Simulation summary

Task: estimate the HSE result for electrons trapped by the film itself in a-AsSe (atomic ratio As:Se = 40:60) (site average) (remark: this method missed its lab check; a learned potential made the glass).
Answer: vertical CTL (-1 → -2) vs. VBM 1.61 eV and E_CBM − ε_vert(-1→-2) 0.29 eV

Task: estimate the r²SCAN result for amorphous silicon yttrium oxide (Y/(Si+Y) = 0.4) (remark: a learned potential made the glass).
Answer: ε(0) 9.668

Q: What does r2SCAN with HSE06's shift give for a-Ge-Se-As (35 at.% Se and 21 at.% As, balance Ge) (remark: a learned potential made the glass)?
A: The refractive index at a wavelength of 1550 nm is 3.935.

Task: estimate the HSE result for germanium replacing silicon (Ge_{Si}) in a-Si3N4 (site average) (remark: this method failed its lab check in oxides; a learned potential made the glass; only 1 of 6 sites gave a value).
Answer: effective U for charge state -1 -0.87 eV